{"compound": "InCuO (indium copper oxide)", "space_group": "P21/m, monoclinic", "system": "under an applied pressure of 4.5 GPa", "method": "r2SCAN", "d_max from Cu to its first coordination shell [Å]": 1.879, "relative volume change [%]": -8.062}
{"compound": "wurtz-stannite ZnCu2GeSe4", "system": "under biaxial strain of -1.6% in the (100) plane", "method": "r2SCAN", "d_max from Cu to its first coordination shell [Å]": 2.406, "perpendicular strain ε⊥ along the (100) normal [%]": 1.416}
{"compound": "PdCu3Ca2Ge2P2", "space_group": "C2, monoclinic", "system": "under biaxial strain of +1.6% in the (001) plane", "method": "r2SCAN", "d_max from Cu to its first coordination shell [Å]": 2.479, "perpendicular strain ε⊥ along the (001) normal [%]": -1.461}
{"compound": "GdCu2 intermetallic", "space_group": "Imma, orthorhombic", "system": "under biaxial strain of -1.5% in the (001) plane", "method": "PBEsol", "d_max from Cu to its first coordination shell [Å]": 3.086, "perpendicular strain ε⊥ along the (001) normal [%]": 1.823}
{"compound": "Co4Cu5Ni intermetallic", "space_group": "P2/m, monoclinic", "system": "+0.8% [100] uniaxial strain", "method": "r2SCAN", "d_max from Cu to its first coordination shell [Å]": 2.574, "average transverse strain [%]": -0.224}
{"compound": "CoCu6Al7", "space_group": "P2/m", "system": "+1.5% biaxial strain in the (001) plane", "method": "r2SCAN", "d_max from Cu to its first coordination shell [Å]": 3.018, "perpendicular strain ε⊥ along the (001) normal [%]": -1.924}
{"compound": "Ba2FeCu3Ga10 intermetallic", "space_group": "Cm, monoclinic", "system": "under an applied pressure of 10 GPa", "method": "r2SCAN", "d_max from Cu to its first coordination shell [Å]": 2.555, "relative volume change [%]": -10.84}
{"compound": "CuPd2CaSrGe3", "space_group": "P1, triclinic", "method": "r2SCAN", "d_max from Cu to its first coordination shell [Å]": 2.412}
{"compound": "CdCu2SiSe2Te2", "space_group": "Fmm2, orthorhombic", "system": "under biaxial strain of -1.5% in the (100) plane", "method": "HSE06", "d_max from Cu to its first coordination shell [Å]": 2.565, "perpendicular strain ε⊥ along the (100) normal [%]": 1.332}
{"compound": "Cu2Sn2Te3 (copper tin telluride)", "space_group": "P21/c, monoclinic", "system": "under an applied pressure of 2 GPa", "method": "PBEsol", "d_max from Cu to its first coordination shell [Å]": 2.924, "relative volume change [%]": -4.540}
{"compound": "CaCu2O3", "space_group": "Pmmn", "system": "+1.5% uniaxial strain along [100]", "method": "r2SCAN", "d_max from Cu to its first coordination shell [Å]": 2.070, "average transverse strain [%]": -0.558}
{"compound": "ordered BaLaCuSe1.5S1.5", "space_group": "Pm, monoclinic", "system": "under biaxial strain of +4.5% in the (001) plane", "method": "HSE06", "d_max from Cu to its first coordination shell [Å]": 2.924, "perpendicular strain ε⊥ along the (001) normal [%]": -2.827}
{"compound": "CoCu4Al7 intermetallic", "space_group": "Cmm2, orthorhombic", "method": "r2SCAN", "d_max from Cu to its first coordination shell [Å]": 2.619}
{"compound": "Cu2Se3 (copper selenide)", "space_group": "Cmcm, orthorhombic", "method": "r2SCAN+rVV10", "d_max from Cu to its first coordination shell [Å]": 2.642}
{"compound": "RhAl2Cu2", "space_group": "P4/m", "system": "-0.5% biaxial strain in the (001) plane", "method": "PBEsol", "remark": "doubtful", "d_max from Cu to its first coordination shell [Å]": 2.836}
{"compound": "Y4CoCuS2 (yttrium cobalt copper sulfide)", "space_group": "Amm2, orthorhombic", "system": "under biaxial strain of +3% in the (001) plane", "method": "r2SCAN", "d_max from Cu to its first coordination shell [Å]": 2.490, "perpendicular strain ε⊥ along the (001) normal [%]": -2.147}
{"compound": "CoRh3Cu4Al8 intermetallic", "space_group": "Imm2, orthorhombic", "system": "under biaxial strain of -0.75% in the (001) plane", "method": "r2SCAN", "d_max from Cu to its first coordination shell [Å]": 2.881, "perpendicular strain ε⊥ along the (001) normal [%]": 0.410}
{"compound": "η2-CuAl", "system": "under biaxial strain of +2.25% in the (001) plane", "method": "r2SCAN", "d_max from Cu to its first coordination shell [Å]": 2.698, "perpendicular strain ε⊥ along the (001) normal [%]": -1.319}
{"compound": "C12H12Br4CuN2", "space_group": "P-1", "system": "-0.8% biaxial strain in the (100) plane", "method": "r2SCAN+D3(BJ)", "d_max from Cu to its first coordination shell [Å]": 2.447}
{"compound": "AlCuSSe", "space_group": "I212121, orthorhombic", "system": "under biaxial strain of +2% in the (010) plane", "method": "HSE06", "d_max from Cu to its first coordination shell [Å]": 2.468}
{"compound": "CuC2N3", "space_group": "Pnma, orthorhombic", "method": "r2SCAN", "d_max from Cu to its first coordination shell [Å]": 1.814}
{"compound": "LiAgCu4Ga2S8", "space_group": "Amm2", "method": "r2SCAN", "d_max from Cu to its first coordination shell [Å]": 2.274}
{"compound": "CuAg3V4O12", "space_group": "Immm", "system": "-3% biaxial strain in the (001) plane", "method": "PBEsol", "d_max from Cu to its first coordination shell [Å]": 1.961, "perpendicular strain ε⊥ along the (001) normal [%]": 3.196}
{"compound": "CuAs2O6", "space_group": "P-1", "method": "HSE06+D3", "d_max from Cu to its first coordination shell [Å]": 1.994}
{"compound": "Co2Ni2Cu3 intermetallic", "space_group": "Imm2, orthorhombic", "system": "-1% [001] uniaxial strain", "method": "r2SCAN", "d_max from Cu to its first coordination shell [Å]": 2.531, "average transverse strain [%]": 0.315}
{"compound": "CoCu2Al4 intermetallic", "space_group": "C2/m, monoclinic", "system": "under biaxial strain of +1% in the (001) plane", "method": "r2SCAN", "d_max from Cu to its first coordination shell [Å]": 2.802, "perpendicular strain ε⊥ along the (001) normal [%]": -1.188}
{"compound": "ReAu3Cu intermetallic", "space_group": "C2/c, monoclinic", "system": "under biaxial strain of -1% in the (100) plane", "method": "PBEsol", "d_max from Cu to its first coordination shell [Å]": 3.006, "perpendicular strain ε⊥ along the (100) normal [%]": 1.032}
{"compound": "Ca2Co2CuO5 (calcium cobalt copper oxide)", "space_group": "Amm2, orthorhombic", "system": "under biaxial strain of +1% in the (001) plane", "method": "r2SCAN", "d_max from Cu to its first coordination shell [Å]": 1.936, "perpendicular strain ε⊥ along the (001) normal [%]": -0.674}
{"compound": "Cu5Ge", "space_group": "C2/m", "system": "-1.2% biaxial strain in the (100) plane", "method": "r2SCAN", "d_max from Cu to its first coordination shell [Å]": 2.600, "perpendicular strain ε⊥ along the (100) normal [%]": 1.136}
{"compound": "CoNiAgCu intermetallic", "space_group": "Pmm2, orthorhombic", "system": "-1% [001] uniaxial strain", "method": "PBEsol", "d_max from Cu to its first coordination shell [Å]": 2.594, "average transverse strain [%]": 0.362}
{"compound": "IrCuMo4WTa", "space_group": "Pmm2, orthorhombic", "system": "under biaxial strain of +2% in the (010) plane", "method": "r2SCAN", "d_max from Cu to its first coordination shell [Å]": 2.862, "perpendicular strain ε⊥ along the (010) normal [%]": -1.164}
{"compound": "AgCu2Al intermetallic", "space_group": "Pm, monoclinic", "system": "-1.2% [010] uniaxial strain", "method": "r2SCAN", "d_max from Cu to its first coordination shell [Å]": 2.788, "average transverse strain [%]": 0.482}